Simulation summary

1. MgHg$_2$ZnSe$_4$ (magnesium mercury zinc selenide) [R3m], +2.4% uniaxial strain along [0001]: DFT (r2SCAN) energy relative to the unstrained cell 3.220 meV/atom, uniaxial stress, positive in tension 1.624 GPa
2. CaRhNiSi$_2$ (calcium rhodium nickel silicide) [I$\bar{4}$m2], +1.2% uniaxial strain along [110]: SevenNet-l3i5 (machine-learned potential) energy relative to the unstrained cell 0.801 meV/atom, uniaxial stress, positive in tension 1.266 GPa
3. beta-gallium(II) sulfide, +1.12% shear strain between [1-100] and [11-20]: r²SCAN+D3(BJ) energy relative to the unstrained cell 0.383 meV/atom, shear stress 0.511 GPa
4. HgZnSSe [P3m1], +3% biaxial strain in the (0001) plane, other dimensions held: DFT (r2SCAN) energy relative to the unstrained cell 15.81 meV/atom, mean in-plane stress, positive in tension 3.278 GPa
5. Sc$_4$Se$_3$SCl$_4$ [Fmm2], +2% biaxial strain in the (001) plane, other dimensions held: SevenNet-l3i5+D3(BJ) (machine-learned potential) energy relative to the unstrained cell 7.158 meV/atom, mean in-plane stress, positive in tension 2.291 GPa
6. RbAuC2 [P4/mmm], -3% uniaxial strain along [001]: DFT (PBEsol) energy relative to the unstrained cell 32.54 meV/atom, uniaxial stress, positive in tension -14.28 GPa
7. MgZn$_3$Se$_2$Te$_2$ [P3m1], -3.6% biaxial strain in the (0001) plane: DFT (PBEsol) energy relative to the unstrained cell 21.99 meV/atom, mean in-plane stress, positive in tension -3.928 GPa
8. AuC$_2$N$_3$ [Cmcm], -1.2% biaxial strain in the (001) plane: r²SCAN+D3(BJ) energy relative to the unstrained cell 0.512 meV/atom, mean in-plane stress, positive in tension -0.511 GPa
9. LaInTe$_2$ (lanthanum indium telluride) [R3m], -2% uniaxial strain along [11-20]: DFT (PBEsol) energy relative to the unstrained cell 1.287 meV/atom, uniaxial stress, positive in tension -0.583 GPa
10. K4SeSO6 [P3m1, no. 156], under biaxial strain of -2% in the (0001) plane: DFT (LDA) energy relative to the unstrained cell 3.276 meV/atom, mean in-plane stress, positive in tension -1.542 GPa
11. GaAlB$_2$N$_4$ [R3m], +1% biaxial strain in the (0001) plane: mBEEF energy relative to the unstrained cell 2.491 meV/atom, mean in-plane stress, positive in tension 5.957 GPa
12. Zr$_2$As (zirconium arsenide) [I4/mmm], -2% uniaxial strain along [001]: PET-OMAD-S (machine-learned potential) energy relative to the unstrained cell 4.951 meV/atom, uniaxial stress, positive in tension -4.265 GPa